{"compound": "Ca6TiS8", "space_group": "Fm-3m", "method": "r2SCAN", "ΔH_f [eV per atom]": -2.27}
{"compound": "Sc3Ti3Ru2Al4", "space_group": "I4/mmm", "method": "r2SCAN", "ΔH_f [eV per atom]": -0.52}